r2SCAN+rVV10 predicts that the reaction Si-CH3 + H2O → Si-OH + CH4 of one molecule with one Si-CH3 bond in hydrogenated amorphous silicon carbide (SiC:H) with 42% H (modelled as Si40C44H60) (at one 1.85 Å bond picked for a low transition state, with the attacked Si bonded to 4 C, and the leaving C to 3 H and 1 Si at angles of 105°, 111° and 116° to the bond) (remark: the glass is a bond-switching model) has a theoretical supercell bandgap at the Γ point prior to insertion of the molecule of 3.16 eV, a theoretical zone-centre energy gap of the cell before the neighbouring molecule reacts of 3.17 eV, a theoretical gamma-point energy gap of the simulation cell at the TS geometry of 3.12 eV and a theoretical Γ–Γ gap of the periodic cell in the product configuration of 3.16 eV.
r2SCAN+rVV10 predicts that the reaction B-N + HF → B-F + H-N of one molecule with one B-N bond in Si28B24N54C8H10 model of amorphous SiBCN with 8 at.% hydrogen (at one 1.45 Å bond picked for a low transition state and for a low product, with the attacked B bonded to 3 N, and the leaving N to 1 H and 2 B at angles of 104° and 118° to the bond) (remark: the glass is a bond-switching model; this glass's gap and easiest reactions may be those of defects; the attacked bond doesn't fully break) has a theoretical Γ–Γ gap of the periodic cell in the product configuration of 2.72 eV.
r2SCAN+rVV10 gives the reaction Si-O + NH3 → Si-NH2 + H-O of one molecule with one Si-O bond in a-Si4O5N2 (one site selected for a low-lying transition state and product, d(Si–O) = 1.67 Å, ∠Si–O–Si = 91°, attacked Si with 3 O and 1 N neighbors, leaving O with 2 Si) (remark: a learned potential made the glass) a theoretical supercell bandgap at the Γ point prior to insertion of the molecule of 4.25 eV and a theoretical Γ–Γ gap of the periodic cell in the product configuration of 4.27 eV.
PBE0-D3(BJ) on r2SCAN+rVV10 geometries predicts that the reaction Al-N + HBr → Al-Br + H-N of one molecule with one Al-N bond in amorphous AlN (at one 1.84 Å bond picked for a low transition state and for a low product, with the attacked Al bonded to 4 N, and the leaving N to 3 Al at angles of 104° and 120° to the bond) (remark: a learned potential made the glass) has a theoretical supercell bandgap at the Γ point prior to insertion of the molecule of 4.21 eV.
PBE0-D3(BJ) on r2SCAN+rVV10 geometries gives the reaction La-O + NH3 → La-NH2 + H-O of one molecule with one La-O bond in a-LaAlO3 (at a representative 2.59 Å La–O bond, with the attacked La coordinated by 7 O, and the leaving O by 1 Al and 3 La at 92°, 99° and 102° to that bond) (remark: a learned potential made the glass) a theoretical supercell bandgap at the Γ point prior to insertion of the molecule of 6.04 eV, a theoretical zone-centre energy gap of the cell before the neighbouring molecule reacts of 6.14 eV and a theoretical Γ–Γ gap of the periodic cell in the product configuration of 6.03 eV.
PBE0-D3(BJ) on r2SCAN+rVV10 geometries predicts that the reaction Al-O + HBr → Al-Br + H-O of one molecule with one Al-O bond in amorphous Al2O3 (at one 1.74 Å bond picked as typical, with the attacked Al bonded to 4 O, and the leaving O to 3 Al at angles of 114° and 116° to the bond) (remark: a learned potential made the glass; the attacked bond doesn't fully break) has a theoretical Γ–Γ gap of the periodic cell in the product configuration of 5.66 eV.
PBE0-D3(BJ) on r2SCAN+rVV10 geometries gives the reaction Si-C + NH3 → Si-NH2 + H-C of one molecule with one Si-C bond in non-crystalline silicon oxycarbide containing 9 atom % C but no H (simulation cell Si42C10O64) (at one 1.96 Å bond picked for a low product, with the attacked Si bonded to 3 O and 1 C, and the leaving C to 4 Si at angles of 105°, 106° and 127° to the bond) (remark: the glass is a bond-switching model; the highest of 3 saddles; a higher saddle may lie on the way) a theoretical gamma-point energy gap of the simulation cell at the TS geometry of 5.19 eV.
PBE0-D3(BJ) on r2SCAN+rVV10 geometries gives the reaction Hf-O + H2 → Hf-H + H-O of one molecule with one Hf-O bond in a-HfO2 (one scissile bond of 1.92 Å selected for a low-lying transition state, with 7 O around the target Hf and 2 Hf around the leaving O, whose other bond is at 113° to it) (remark: a learned potential made the glass) a theoretical supercell bandgap at the Γ point prior to insertion of the molecule of 6.44 eV and a theoretical zone-centre energy gap of the cell before the neighbouring molecule reacts of 6.49 eV.
PBE0-D3(BJ) on r2SCAN+rVV10 geometries gives the reaction Si-O + NH3 → Si-NH2 + H-O of one molecule with one Si-O bond in amorphous MgSiO3 (at one 1.65 Å bond picked for a low transition state, with the attacked Si bonded to 4 O, and the leaving O to 1 Si and 2 Mg at angles of 93° and 113° to the bond) (remark: a learned potential made the glass) a theoretical supercell bandgap at the Γ point prior to insertion of the molecule of 6.43 eV, a theoretical zone-centre energy gap of the cell before the neighbouring molecule reacts of 6.68 eV and a theoretical Γ–Γ gap of the periodic cell in the product configuration of 6.41 eV.
PBE0-D3(BJ) on r2SCAN+rVV10 geometries predicts that the reaction Si-N + H2 → Si-H + H-N of one molecule with one Si-N bond in amorphous SiN:H containing 20 at.% hydrogen (modeled as Si44N62H26) (one bond chosen as representative, 1.71 Å long, coordination 4 N at the attacked Si and 3 Si at the leaving N, angles to the bond at that N 117° and 126°) (remark: the glass is a bond-switching model) has a theoretical supercell bandgap at the Γ point prior to insertion of the molecule of 6.01 eV and a theoretical zone-centre energy gap of the cell before the neighbouring molecule reacts of 6.04 eV.
PBE0-D3(BJ) on r2SCAN+rVV10 geometries predicts that the reaction Si-N + H2S → Si-SH + H-N of one molecule with one Si-N bond in Si36N22C28H54 model of a-SiCN:H at 39 at% H (single 1.71 Å bond chosen for low E_TS, 4 N around the attacked Si, 1 H and 2 Si around the leaving N, whose other bonds make 112° and 127° with this one) (remark: the glass is a bond-switching model; the attacked bond doesn't fully break; the product is barely a minimum) has a theoretical Γ–Γ gap of the periodic cell in the product configuration of 5.43 eV.
PBE0-D3(BJ) on r2SCAN+rVV10 geometries predicts that the reaction Si-C + H2O → Si-OH + H-C of one molecule with one Si-C bond in Si32C16O48H32 model of organosilicate glass (SiCOH) in which one bridge in four is CH2 (single typical site: bond length 1.86 Å, Si under attack with 2 O and 2 C neighbors, departing C with 2 H and 2 Si neighbors and angles to the bond of 108°, 110° and 118°) (remark: the glass is a bond-switching model) has a theoretical supercell bandgap at the Γ point prior to insertion of the molecule of 7.01 eV, a theoretical zone-centre energy gap of the cell before the neighbouring molecule reacts of 7.03 eV, a theoretical gamma-point energy gap of the simulation cell at the TS geometry of 6.90 eV and a theoretical Γ–Γ gap of the periodic cell in the product configuration of 7.03 eV.